DFT results

We ran B2GP-PLYP-D3(BJ)//ωB97X-D3(BJ) on dissociative electron attachment to gas-phase Ir(CO)4 producing Ir(CO)3⁻ and CO (remark: not checked against measurements) and found that its thermochemical threshold energy at 0 K is -1.35 eV. We ran CCSD(T)//ωB97X-D3(BJ) on the gas-phase dissociative ionization e⁻ + CMe4 → CH2tBu + H⁺ + 2 e⁻ (parent molecule: neopentane) and found that its thermochemical threshold energy at 0 K is 17.95 eV. We ran ωB97M-V//ωB97X-D3(BJ) on the dissociative (e,2e) ionization of gas-phase Zr(SH) to Zr⁺ and neutral SH (remark: not checked against measurements; a ground state's spin is unsure; an atom's spin-orbit lowering may be too small; the neutral has a lower form) and found that its thermochemical threshold energy at 0 K is 9.97 eV. We ran CCSD(T)//ωB97X-D3(BJ) on the gas-phase dissociative ionization e⁻ + SiHMeCl2 → SiMeCl2 + H⁺ + 2 e⁻ (remark: not checked against measurements) and found that its thermochemical threshold energy at 0 K is 17.55 eV.